Simulation summary

| Compound | Space group | Method | Atomic volume [Å³/atom] |
|---|---|---|---|
| triclinic Al3GaTeSeS2 | P1, No. 1 | SevenNet-l3i5 (machine-learned potential) | 26.8 |